Calculated properties

Within CCSD(T)//PBE0-D3(BJ), the gas-phase reaction WF6(CO) → WF6 + CO (remark: a ligand is only loosely held) is found to have a bond dissociation enthalpy at 298 K of 1.0 kJ/mol. Within vdW-DF2, fluorine atom adsorbed on the clean (110) facet of IrO2 (areal density of adsorbates: 0.83 nm⁻²) (remark: the thin slab distorts) is found to have a shortest interfacial F-Ir bond, adsorbate F to substrate Ir of 1.95 angstrom. a 3-atom Co cluster on TiN(111) terminated by a complete NH layer at the positions of the next N layer (most stable configuration found, no reaction with the surface) was studied in r2SCAN+rVV10 (remark: this method missed its lab check; an idealized termination; the reference is hcp Co, though this method puts fcc lower), where its formation energy per atom relative to the bulk metal equals 1.52 eV. An O atom (neighbours Ga at 1.87 Å (which has 4 O), Ga at 1.90 Å (4 O), In at 2.23 Å (5 O), In at 2.62 Å (5 O); 2.4 Å from the defect) at an O vacancy holding one H (charge +1; as H on metal; the missing O was bonded to 3 In; nearest metals In at 2.0 Å, In at 2.2 Å, In at 2.2 Å, Ga at 3.0 Å and Zn at 3.1 Å) in amorphous In-Ga-Zn-O (In:Ga:Zn = 4:2:3) was studied in HSE06 on r2SCAN geometries (remark: such values missed their lab check; a learned potential made the glass), where its ¹⁷O quadrupolar coupling constant C_Q equals 3.30 MHz and its asymmetry ηQ of the quadrupole coupling tensor equals 0.66.